Calculations on NbRhGe (F-43m, no. 216) with HSE06 + spin-orbit coupling yield an intrinsic charge-carrier density (ni, 900 K) of 4.1e+16 cm^-3.
With HSE06 + spin-orbit coupling, we obtain for TiFeRhAl (F-43m, no. 216) an intrinsic charge-carrier density (ni, 900 K) of 1.5e+17 cm^-3.
With r²SCAN + spin-orbit coupling, we obtain for orthorhombic tungsten ditelluride (remark: The undoped crystal's own electrons and holes change the coefficient by 10 μV/K or more up to 10²⁰ per cm³ at 300 K, up to 10²¹ at 600 K and up to 10²¹ at 900 K, and the second set's often at heavier doping and lower temperature too. Those values, of which some even have their sign reversed, hang on the overlap, and on giving electrons and holes the same relaxation time. r2SCAN can close a real gap. HSE06 gives these bands no gap) an intrinsic charge-carrier density (ni, 300 K) of 8.1e+19 cm^-3, an intrinsic charge-carrier density (ni, 600 K) of 1.7e+20 cm^-3 and an intrinsic charge-carrier density (ni, 900 K) of 2.9e+20 cm^-3.
Calculations on Ba2Zn3As2O2 (I4/mmm, no. 139) with HSE06 + spin-orbit coupling yield an intrinsic charge-carrier density (ni, 600 K) of 2.4e+15 cm^-3 and an intrinsic charge-carrier density (ni, 900 K) of 1.1e+17 cm^-3.
With r²SCAN + spin-orbit coupling, we obtain for Cu2HgSiTe2Se2 (C2, no. 5) (remark: The undoped crystal's own electrons and holes change the coefficient by 10 μV/K or more up to 10¹⁹ per cm³ at 600 K and up to 10²⁰ at 900 K, and the second set's often at heavier doping and lower temperature too. Those values, of which some even have their sign reversed, hang on the gap, and on giving electrons and holes the same relaxation time. r2SCAN usually makes a gap too narrow. HSE06 gives these bands a gap of 0.76 eV) an intrinsic charge-carrier density (ni, 300 K) of 4.2e+16 cm^-3, an intrinsic charge-carrier density (ni, 600 K) of 1.3e+18 cm^-3 and an intrinsic charge-carrier density (ni, 900 K) of 7.4e+18 cm^-3.
With r²SCAN + spin-orbit coupling, we obtain for K2CuNbSe4 (Fddd, no. 70) an intrinsic charge-carrier density (ni, 900 K) of 6.4e+15 cm^-3.
With r²SCAN + spin-orbit coupling, we obtain for CuAu-ordered CuAlSe2 (P-4m2) an intrinsic charge-carrier density (ni, 900 K) of 3.6e+15 cm^-3.
With r²SCAN + spin-orbit coupling, we obtain for Cs2S3 (dicesium trisulfide) (Cmc2_1, no. 36) (remark: The undoped crystal's own electrons and holes change the coefficient by 10 μV/K or more up to 10¹⁸ per cm³ at 900 K, and the second set's often at heavier doping and lower temperature too. Those values hang on the gap, and on giving electrons and holes the same relaxation time. r2SCAN usually makes a gap too narrow. HSE06 gives these bands a gap of 2.41 eV; The holes are so heavy that they may hop rather than move in bands, which the calculation assumes) an intrinsic charge-carrier density (ni, 900 K) of 1.4e+16 cm^-3.
Calculations on ZnWN2 (P63/mmc) with r²SCAN + spin-orbit coupling (remark: The undoped crystal's own electrons and holes change the coefficient by 10 μV/K or more up to 10¹⁸ per cm³ at 600 K and up to 10¹⁹ at 900 K, and the second set's often at heavier doping and lower temperature too. Those values, of which some even have their sign reversed, hang on the gap, and on giving electrons and holes the same relaxation time. r2SCAN usually makes a gap too narrow. HSE06 gives these bands a gap of 0.95 eV) yield an intrinsic charge-carrier density (ni, 300 K) of 2.1e+15 cm^-3, an intrinsic charge-carrier density (ni, 600 K) of 6.9e+17 cm^-3 and an intrinsic charge-carrier density (ni, 900 K) of 6.2e+18 cm^-3.
Calculations on InMo3Se3 (P63/m) with r²SCAN + spin-orbit coupling (remark: The undoped crystal's own electrons and holes change the coefficient by 10 μV/K or more up to 10²⁰ per cm³ at 300 K, up to 10²⁰ at 600 K and up to 10²⁰ at 900 K, and the second set's often at heavier doping and lower temperature too. Those values, of which some even have their sign reversed, hang on the overlap, and on giving electrons and holes the same relaxation time. r2SCAN can close a real gap. HSE06 gives these bands no gap) yield an intrinsic charge-carrier density (ni, 300 K) of 4.9e+19 cm^-3, an intrinsic charge-carrier density (ni, 600 K) of 7.2e+19 cm^-3 and an intrinsic charge-carrier density (ni, 900 K) of 1.1e+20 cm^-3.
With HSE06 + spin-orbit coupling, we obtain for delta-gallium selenide (P6_3mc, no. 186) an intrinsic charge-carrier density (ni, 900 K) of 7.2e+14 cm^-3.
With HSE06, we obtain for half-Heusler HoAuSn an intrinsic charge-carrier density (ni, 300 K) of 5.5e+17 cm^-3, an intrinsic charge-carrier density (ni, 600 K) of 1.1e+19 cm^-3 and an intrinsic charge-carrier density (ni, 900 K) of 3.6e+19 cm^-3.
With HSE06 + spin-orbit coupling, we obtain for Ca4Sb2Te (I-42d, no. 122) an intrinsic charge-carrier density (ni, 900 K) of 5.7e+15 cm^-3.
Calculations on Ag2HgSnSe3S (Cm, no. 8) with HSE06 + spin-orbit coupling yield an intrinsic charge-carrier density (ni, 300 K) of 5e+13 cm^-3, an intrinsic charge-carrier density (ni, 600 K) of 4.9e+16 cm^-3 and an intrinsic charge-carrier density (ni, 900 K) of 7e+17 cm^-3.
With HSE06 + spin-orbit coupling, we obtain for SrZnBi2 (I4/mmm, no. 139) an intrinsic charge-carrier density (ni, 300 K) of 1.1e+20 cm^-3, an intrinsic charge-carrier density (ni, 600 K) of 2.1e+20 cm^-3 and an intrinsic charge-carrier density (ni, 900 K) of 3.4e+20 cm^-3.
Calculations on rock-salt cadmium sulfide with r²SCAN + spin-orbit coupling (remark: The undoped crystal's own electrons and holes change the coefficient by 10 μV/K or more up to 10¹⁸ per cm³ at 600 K and up to 10¹⁹ at 900 K, and the second set's often at heavier doping and lower temperature too. Those values, of which some even have their sign reversed, hang on the gap, and on giving electrons and holes the same relaxation time. r2SCAN usually makes a gap too narrow. HSE06 gives these bands a gap of 1.23 eV) yield an intrinsic charge-carrier density (ni, 600 K) of 1.5e+17 cm^-3 and an intrinsic charge-carrier density (ni, 900 K) of 2.8e+18 cm^-3.
Calculations on Hf2Ni2GaBi (I-42d) with r²SCAN + spin-orbit coupling (remark: The undoped crystal's own electrons and holes change the coefficient by 10 μV/K or more up to 10¹⁹ per cm³ at 600 K and up to 10²⁰ at 900 K, and the second set's often at heavier doping and lower temperature too. Those values, of which some even have their sign reversed, hang on the gap, and on giving electrons and holes the same relaxation time. HSE06 gives these bands a gap of 0.42 eV) yield an intrinsic charge-carrier density (ni, 300 K) of 6.9e+15 cm^-3, an intrinsic charge-carrier density (ni, 600 K) of 1.8e+18 cm^-3 and an intrinsic charge-carrier density (ni, 900 K) of 1.6e+19 cm^-3.
With r²SCAN + spin-orbit coupling, we obtain for Cu(C4H4N2)(SCN) (P21) an intrinsic charge-carrier density (ni, 900 K) of 1.7e+17 cm^-3.
With HSE06 + spin-orbit coupling, we obtain for Ga2GeS (I-42d, no. 122) an intrinsic charge-carrier density (ni, 900 K) of 2.6e+15 cm^-3.
Calculations on Zr2Al4C5 (R-3m, no. 166) with HSE06 + spin-orbit coupling yield an intrinsic charge-carrier density (ni, 300 K) of 7.1e+20 cm^-3, an intrinsic charge-carrier density (ni, 600 K) of 7.6e+20 cm^-3 and an intrinsic charge-carrier density (ni, 900 K) of 8.4e+20 cm^-3.
Calculations on D024 HfPd3 (P63/mmc) with r²SCAN + spin-orbit coupling (remark: The undoped crystal's own electrons and holes change the coefficient by 10 μV/K or more up to 10²¹ per cm³ at 300 K, up to 10²¹ at 600 K and up to 10²¹ at 900 K, and the second set's often at heavier doping and lower temperature too. Those values hang on the overlap, and on giving electrons and holes the same relaxation time. HSE06 gives these bands no gap) yield an intrinsic charge-carrier density (ni, 300 K) of 1.3e+21 cm^-3, an intrinsic charge-carrier density (ni, 600 K) of 1.3e+21 cm^-3 and an intrinsic charge-carrier density (ni, 900 K) of 1.4e+21 cm^-3.
Calculations on RuBr3 (Pmmn) with r²SCAN + spin-orbit coupling (remark: The undoped crystal's own electrons and holes change the coefficient by 10 μV/K or more up to 10²⁰ per cm³ at 300 K, up to 10²¹ at 600 K and up to 10²¹ at 900 K, and the second set's often at heavier doping and lower temperature too. Those values, of which some even have their sign reversed, hang on the gap, and on giving electrons and holes the same relaxation time. r2SCAN usually makes a gap too narrow. HSE06 gives these bands a gap of 1.11 eV; The holes are so heavy that they may hop rather than move in bands, which the calculation assumes) yield an intrinsic charge-carrier density (ni, 300 K) of 1.9e+19 cm^-3, an intrinsic charge-carrier density (ni, 600 K) of 1.9e+20 cm^-3 and an intrinsic charge-carrier density (ni, 900 K) of 4.8e+20 cm^-3.
Calculations on 3R-Lu2CCl2 with HSE06 + spin-orbit coupling yield an intrinsic charge-carrier density (ni, 900 K) of 1.4e+16 cm^-3.
With HSE06 + spin-orbit coupling, we obtain for Ba2SnSbP (P2_1/m, no. 11) an intrinsic charge-carrier density (ni, 300 K) of 1.6e+17 cm^-3, an intrinsic charge-carrier density (ni, 600 K) of 3.8e+18 cm^-3 and an intrinsic charge-carrier density (ni, 900 K) of 1.4e+19 cm^-3.